DFT results

Calculations on YFe8Al4 intermetallic (I4/mmm, tetragonal) with r²SCAN yield a magnetic moment at the Y site of -0.26 μB and a magnetic moment at the Al site of -0.13 μB.
With r²SCAN, we obtain for TaMo3Fe8 (P3m1) a magnetic moment at the Ta site of -0.24 μB.
With r²SCAN, we obtain for MnPd15Zn4 (P4/mmm) a magnetic moment at the Mn site of 4.14 μB.
With r²SCAN, we obtain for FeNiRhGa intermetallic (F-43m, cubic) a magnetic moment at the Fe site of 3.25 μB, a magnetic moment at the Ni site of 0.51 μB and a magnetic moment at the Rh site of 0.51 μB.
Calculations on the copper manganese chromium sulfide CuMn3Cr8S16 (R3m, rhombohedral) with r²SCAN yield a magnetic moment at the Cu site of -0.17 μB.
Calculations on ScCo5 intermetallic (P6/mmm, hexagonal) with r²SCAN yield a magnetic moment at the Sc site of -0.41 μB.
With r2SCAN+rVV10, we obtain for UNCl (C2/m, monoclinic) a magnetic moment at the U site of 1.58 μB and a magnetic moment at the N site of -0.12 μB.
With r²SCAN, we obtain for the nickel cobalt selenide Ni3CoSe6 (R3, rhombohedral) a magnetic moment at the Co site of 0.52 μB.
Calculations on Li2USeS2 (C2/m, monoclinic) with r²SCAN yield a magnetic moment at the U site of 1.93 μB, a magnetic moment at the Se site of -0.07 μB and a magnetic moment at the S site of -0.07 μB.
Calculations on NiV3(PO4)4 (Pm, monoclinic) with r2SCAN+U yield a magnetic moment at the Ni site of 1.70 μB.
When UPS (P4/nmm) is measured, the ordered moment is 1.6 μB (ZrSiS type, for U). With r²SCAN, we obtain for UPS (P4/nmm) a magnetic moment at the U site of 2.24 μB, a magnetic moment at the P site of -0.03 μB and a magnetic moment at the S site of -0.04 μB.
With r²SCAN, we obtain for TiMnPt6 (P4/mmm) a magnetic moment at the Mn site of 4.17 μB.
With r²SCAN, we obtain for TiCo4Rh intermetallic (F-43m, cubic) a magnetic moment at the Ti site of -0.78 μB, a magnetic moment at the Co site of 1.90 μB and a magnetic moment at the Rh site of 0.75 μB.
Calculations on Ti2Co3Ni intermetallic (R-3m, rhombohedral) with r²SCAN yield a magnetic moment at the Ti site of -0.67 μB, a magnetic moment at the Co site of 1.60 μB and a magnetic moment at the Ni site of 0.07 μB.
Calculations on the lithium cadmium palladium fluoride LiCdPdF6 (P42nm, tetragonal) with r²SCAN yield a magnetic moment at the Pd site of 0.62 μB.
Calculations on C20H20MnN6O10 (P-1, triclinic) with r2SCAN+rVV10 yield a magnetic moment at the Mn site of 4.20 μB.